Calculated properties

At the r²SCAN level, Ru2YP2 (101) (space group I4/mmm) (P termination above Ru) shows a direction-averaged surface stress (tensile positive) of 1.3 N/m.
At the HSE level, interstitial Na in monoclinic HfO2 (space group P21/c) (remark: further charges may be stable) shows a zero-phonon transition energy for hole capture by the q = 0 defect of 5.38 eV, an E_rel (h⁺ capture at q = 0) of 0.92 eV, a luminescence band maximum for radiative capture of a hole by the defect with charge 0 of 4.46 eV and a spectral width of the emission at T = 300 K (h⁺ capture, initial q = 0) of 0.62 eV.
At the HSE level, Li(Sr) in Sr2PtO8H8 (space group P21/c) (remark: further charges may be stable) shows a transition level ε(-/0) measured from the VBM of 0.92 eV and a transition level ε(-/0) measured down from the CBM of 3.65 eV.
At the r2SCAN with HSE06 band edges level, C(O) in CuLiO (space group I4/mmm) shows an unpaired electron number in the q = 0 state of 2 and an unpaired electron number in the q = -1 state of 1.
At the r2SCAN with HSE06 band edges level, Cu(i) in Cu3PSe2S2 (space group Pmn21) (in the growth environment that most promotes this defect) shows an energy of defect formation with the Fermi level at the gap centre of 1.60 eV.
At the r²SCAN level, BeFe2Si (space group I4/mmm) shows a cell volume per atom of 9.9 Å3/atom.
At the r²SCAN level, ordered Zr2CTe0.5Se0.5 (10-11) (space group P-6m2) (Se termination above Zr and C) shows a work function φ of 3.75 eV.
At the r²SCAN level, RhCoBaGe2 (001) (space group I-4m2) (a half layer of Ba termination above Ge) shows a sphere-integrated magnetic moment of the topmost cobalt atoms of 0.66 μB.
According to r²SCAN, Ru2NbY2 (101) (space group Immm) (a half layer of Nb termination above Y) has a surface energy of 1.82 J/m^2.
According to r2SCAN+rVV10 with HSE06 band edges, V(Te) in Sb2TeSe2 (space group R3m) (in the growth environment that most promotes this defect) (remark: further charges may be stable) has a formation energy (charge +2, Fermi level at VBM) of 0.61 eV and a formation energy (charge 0, Fermi level at VBM) of 1.35 eV.
At the r2SCAN with HSE06 band edges level, F(O) in benitoite-type BaSi4O9 (Wyck. 6k, x/a = 0.4, y/b = 0.26, z/c = 0.25) shows a transition level ε(-/+) measured from the VBM of 3.91 eV and a transition level ε(-/+) measured down from the CBM of 2.28 eV.
According to HSE, orthorhombic PbBr2 (100) (Br termination above Br and Pb, from the bulk band edges) has an ionization potential (IP) of 7.72 eV.
At the r2SCAN+rVV10 with HSE06 band edges level, V(Ga) in Ga2InTe3 (space group C2/m) (Wyckoff position 4i (0.24, 0, 0.29)) (remark: further charges may be stable) shows a transition level ε(-/0) measured from the VBM of 0.05 eV, a transition level ε(-/0) measured down from the CBM of 1.56 eV, a transition level ε(2-/-) measured from the VBM of 1.42 eV, a transition level ε(2-/-) measured down from the CBM of 0.19 eV, a transition level ε(3-/2-) measured from the VBM of 1.45 eV and a transition level ε(3-/2-) measured down from the CBM of 0.17 eV.
At the r2SCAN with HSE06 band edges level, B(O) in cubic Dy2O3 (remark: further charges may be stable) shows an unpaired electron number in the q = +3 state of 0.00, an unpaired electron number in the q = +2 state of 1, an unpaired electron number in the q = 0 state of 1, an unpaired electron number in the q = -1 state of 0.00, an unpaired electron number in the q = -2 state of 1 and an unpaired electron number in the q = -3 state of 0.00.
At the HSE level, C(O) in monoclinic ZrO2 (Wyckoff position 4e at (0.43, 0.17, 0.66)) (remark: further charges may be stable) shows a transition level ε(0/+) measured from the VBM of 3.19 eV, a transition level ε(0/+) measured down from the CBM of 2.07 eV, a transition level ε(-/0) measured from the VBM of 3.23 eV, a transition level ε(-/0) measured down from the CBM of 2.03 eV, a transition level ε(2-/-) measured from the VBM of 3.34 eV and a transition level ε(2-/-) measured down from the CBM of 1.92 eV.
According to r2SCAN with HSE06 band edges, Sn(Bi) in InBi2AgS5 (space group Cmc21) (under growth conditions most conducive to the defect, on the 4a site at (0, 0.35, 0.28)) (remark: further charges may be stable) has an energy of defect formation with the Fermi level at the gap centre of 0.16 eV.
According to r2SCAN+rVV10, antiperovskite SnSr3O (111) (space group Pm-3m) (a half layer of O termination above Sr3Sn) has a surface energy of 1.08 J/m^2.
At the r²SCAN level, Ru2SrO6 (10-10) (space group P63/mcm) (a half layer of SrO2 termination above Ru) shows an O surface-atom displacement along the outward normal, referenced to the slab center of 0.02 Å and a Sr surface-atom displacement along the outward normal, referenced to the slab center of -0.69 Å.
At the r²SCAN level, the (0001) surface of Ca3(PO4)2 (space group R-3m) (ending in Ca over 3 O) shows a direction-averaged surface stress (tensile positive) of 0.0 N/m.
According to r2SCAN+rVV10, electron self-trapping in Sn2InBi3Se8 (space group C2/m) (remark: no self-trapped carrier was found) has an EST of 0.00 eV.
At the r²SCAN level, Tl3Eu (110) (space group Pm-3m) (a half layer of Tl termination above EuTl) shows a Tl surface-atom displacement along the outward normal, referenced to the slab center of -0.08 Å.
According to r2SCAN with HSE06 band edges, interstitial Cl in ferroelectric LiTaO3 (space group R3c) (in the growth that favours it most) has an energy of defect formation with the Fermi level at the gap centre of 5.50 eV.
At the HSE level, the Zr(In)-O(i) complex in bixbyite In2O3 shows a magnetic moment (q = +2) of 1 μB, a magnetic moment (q = +1) of 0 μB and a magnetic moment (q = -1) of 0 μB.
At the r²SCAN level, IrRu7O16 (011) (space group Immm) (a half layer of Ru termination above O, RuO2, O, Ru, O, RuO2, O, Ru, O and RuO2) shows a work function φ of 4.98 eV.